Computed values

Crystal  Symmetry  System  Theory  Remark  Result
amorphous ternary oxide containing gallium and zinc in a mole ratio of 1 to 5  -  O atom (bonded to 1 Ga and 3 Zn; 3.01 Å from the defect) at an O vacancy (charge +2; the missing O was bonded to 1 Ga and 2 Zn; nearest metals Zn at 2.2 Å, Zn at 2.3 Å, Ga at 2.7 Å, Ga at 3.1 Å and Zn at 3.3 Å)  DFT-r2SCAN  such values missed their lab check; a learned potential made the glass; includes a lasting rearrangement of the glass  NQCC C_Q for ¹⁷O -1.89 MHz; quadrupolar asymmetry 0.88
4H-SiC  P63mc  point defect Ca_Si, 4H polytype, charge 0, spin 1, on the quasi-cubic site of Si, about Cs symmetry, nucleus: Ca with 5 C at 2.23 to 2.89 Å, part of the defect, 2.24 Å from the atom with the most spin  DFT-HSE06  -  quadrupole coupling constant e²qQ/h of ⁴³Ca 3.17 MHz; η_EFG 0.41; integrated spin magnetization in the atom's Voronoi volume 0.138 electrons; l = 0 projected spin population in the atom's PAW sphere 0.004 electrons; p contribution to the site's PAW-sphere spin magnetisation 0.028 electrons; N_d↑ − N_d↓ in the atom's PAW sphere 0.104 electrons
β-Si3N4(0001) with 6.0 F and 6.0 NH per nm²  -  ligand transfer F* + AlCl(CH3)2 → CH3* + AlFCl(CH3), which hands CH3 to a top Si atom (originally bonded to 3 N and 1 F), 1.50 nm² cell  rev-vdW-DF2//r2SCAN+rVV10  r2SCAN+rVV10 missed its lab check on barriers; a higher saddle may lie on the way  activation barrier relative to the adsorbed state 1.73 eV; E_TS relative to the separated reactants 0.98 eV; energy barrier of the back reaction from the adsorbed products 1.65 eV; max_(i<j) (E_j − E_i) along the reaction path, including desorption 1.73 eV
pristine molybdenum (110) substrate  -  O atom (bonded to C, and to 3 Mo of the surface) of intact adsorbed Ru(acac)3, surface concentration Γ = 0.65 nm⁻²  PBEsol ΔSCF on r2SCAN+rVV10 geometries  its lab check passed, but had no case like this; partly dissociated, with a bond stretched by over 18%; at best metastable, as a reacted form is lower  O 1s core-level binding energy relative to E_F (calibrated against one experimental peak) 532.28 eV
fluorinated (-111) facet of m-ZrO2 carrying 18.0 F per square nanometre  -  ligand transfer F* + TiCl4 → Cl* + TiFCl3, which hands Cl to a top Zr atom (originally bonded to 5 F and 3 O; already with 1 Cl in place of as many F), surface area of 1.33 nm² per cell  RPBE//r2SCAN+rVV10  r2SCAN+rVV10 missed its lab check on barriers; the saddle may be that of another motion; the starting surface has a lower form; the surface is metastable, as it has a lower form  activation barrier relative to the adsorbed state 1.31 eV; E_TS relative to the separated reactants 1.66 eV; reverse activation barrier relative to an intermediate 0.10 eV
gaseous Pt(CO)2(thf)  -  name: dicarbonyl(tetrahydrofuran)platinum  binary-encounter-Bethe (BEB) theory on Hartree-Fock orbitals with an ωB97M-V threshold  not checked against measurements  peak value of the total electron ionisation cross-section Q_ion 22.3 Å²; incident electron energy at maximum ionization cross section 84 eV
hydroxylated (001) face of anatase-phase TiO2 bearing 4.7 terminal OH groups per square nanometer  -  O atom (in C4H10AlO; bonded to C and Al; accepting an H bond from O) of the adsorbed product of the step O-H* + AlMe2(OiPr) → O-AlMe(OiPr)* + CH4, surface concentration Γ = 0.78 nm⁻²  PBEsol ΔSCF on r2SCAN+rVV10 geometries  its lab check passed, but had no case like this; the real surface's full reconstruction is left out; the product may have lower forms  O 1s BE (vs. E_vac of the adsorbate-free surface, one-point calibration to experiment) 537.00 eV; O 1s binding energy shift relative to the substrate peak 1.32 eV
loss of one H atom from adsorbed CH2CHCHC to the Co(0001) surface, leaving CHCHCHC* and H*  -  -  optB88-vdW//rev-vdW-DF2  not checked against measurements  ΔE_rxn (species adsorbed separately) -0.09 eV